DFT results

r²SCAN gives RuAsS (space group P2₁) a formation energy of -0.61 eV/atom.
r²SCAN predicts that mawsonite SnFe₂Cu₆S₈ ((001)-plane biaxial strain: -1.5%) (remark: not the ground state) has a near-Fermi-level density of states (DOS, window half-width ≈ 0.4 eV) of 0.420 states/eV per atom, a spin polarisation near the Fermi level of 20.46 %, a largest atomic spin magnetic moment of 3.270 Bohr magnetons, a total energy per atom referenced to zero strain of 2.850 meV per atom and an average in-plane stress (σxx + σyy)/2 (tensile > 0) of -1.571 GPa.
PET-MAD-S 1.6 (machine-learned potential) predicts that iridium indium sulfide (IrInS₄) (space group P2/m) has a Hill-averaged shear modulus GH of 41.62 GPa, a VRH Young's modulus of 101.2 GPa, a νH of 0.216, a polycrystalline P-wave velocity of 4.330 km s⁻¹, a S-wave velocity of the polycrystalline material of 2.605 km s⁻¹ and a θD^el of 317.9 K.
DFT-LDA predicts that cadmium tin sulfide (CdSnS) (space group P3m1) (+2.4% (0001) biaxial strain, out-of-plane dimension fixed) has a near-Fermi-level density of states (DOS, window half-width ≈ 0.2 eV) of 0.315 states/eV per atom and a mean Fermi velocity ⟨vF⟩ of 6.584 10⁵ m/s.
r²SCAN gives HfAg₈ intermetallic (space group I4/mmm) a formation energy of 0.08 eV/atom.
OFR2 predicts that Fe5AlSi4 (space group P4/mmm) has a computed energy band gap of 0.00 eV.
PBEsol+D3(BJ) predicts that C6H2F4O2 (space group P21/c) has a me* of 0.63 m₀.
r²SCAN gives VRu₃ intermetallic (space group Pm3̄m) a volumetric mass density of 10.88 g/cm³, a mean distance to the closest neighbouring atom of 2.673 angstrom, a lattice parameter a of 3.780 angstrom and an average distance from the Ru site to its 12 nearest neighbors of 2.673 angstrom.
rev-vdW-DF2 predicts that Pt₃V₂S₆Se₄ (space group P3m1) (same cell size and shape as Nb₂Pt₃S₆Se₄) has a magnetic moment of 0.15 μB per atom.
vdW-DF-C09 gives paramontroseite VO₂ a magnetic moment of 0.33 μB per atom.
r²SCAN gives copper gallium oxide (CuGaO₂) (space group Pna2₁) (uniaxially strained by -2.4% along [001]) a maximum first-shell bond length around oxygen of 2.202 angstrom and a strain averaged over the two transverse directions of 1.051 %.
r²SCAN gives WV₃CN₂ (space group Imm2) a volume per atom of 10.0 Å³ per atom.
DFT-LDA gives Zr₃Ga intermetallic (space group Pm3̄m) a formation energy of -0.40 eV/atom.
revTPSS predicts that Mo₂SSeTe₂ (space group P3m1) (remark: doubtful: it includes the strain energy of another functional's geometry) has a formation energy of -0.51 eV/atom.
r²SCAN predicts that Hg₂Cd₂SeTe₃ (space group Cm) has a computed energy band gap of 0.00 eV.
GGA-PBEsol gives AlGa₅As₄Sb₂ (space group P3m1) (+2.4% (0001) biaxial strain, out-of-plane dimension fixed) a total energy per atom referenced to zero strain of 12.38 meV per atom and an average in-plane stress (σxx + σyy)/2 (tensile > 0) of 3.308 GPa.